Computed values

We ran HSE06 on N on O's site next to Si on Y's site in cubic Y2O3 (Ia-3) (charge +3, spin 1/2, on the Y site with 6 O at a mean 2.28 Å, about C1 symmetry, nucleus: O with 1 N at 1.38 Å and 3 Y at 2.30 to 2.55 Å, 1.38 Å from the atom with the most spin) and found that its isotropic ¹⁷O hyperfine coupling a is -19.7 MHz, its axial ¹⁷O hyperfine coupling b (A∥ = a + 2b) is -35.5 MHz, its quadrupole coupling eQVzz/h of ¹⁷O is -11.8 MHz, its field-gradient asymmetry η is 0.54, its net spin on the atom (in its Voronoi cell) is 0.194 electrons and its net s spin on the atom (in its PAW sphere) is 0.003 electrons.

We ran HSE06 on an O vacancy near the interface of a SiO2 layer on the polar faces of Al0.25Ga0.75N (1.4 Å into the amorphous SiO2 from interface 2, the N face, (000-1), of Al0.25Ga0.75N against SiO2, at a site bonded to 2 Si, Fermi level at the VBM of Al0.25Ga0.75N, against O2 molecules) (remark: one site in one model; not converged with the cell's size; not checked against measurements) and found that its formation energy (charge +2) is 0.85 eV.